Computed values

Calculations on S substituting for Sc at the Σ11 (113)[1-10] symmetric tilt grain boundary in L12 Al3Sc (0.9 solute atoms per nm²) with DFT (r2SCAN) (remark: not checked against measurements) yield an E_seg at the most stable site vs. the same site type in bulk Al3Sc (negative if bound) of -1.66 eV.